DFT results

Q: What does transition-state theory on r²SCAN+rVV10 with PBEsol's prefactor give for an Al adatom on Rh(110) (remark: this method missed its lab check on barriers; the slab's magnetism may be an artefact; the prefactor is assumed, and may be tenfold off)?
A: The surface exchange rate per path for the adatom at 25 °C is 9400 s⁻¹, the surface exchange rate per path for the adatom at 100 °C is 480000 s⁻¹, the surface exchange rate per path for the adatom at 250 °C is 4.3e+07 s⁻¹ and the surface exchange rate per path for the adatom at 400 °C is 5.2e+08 s⁻¹.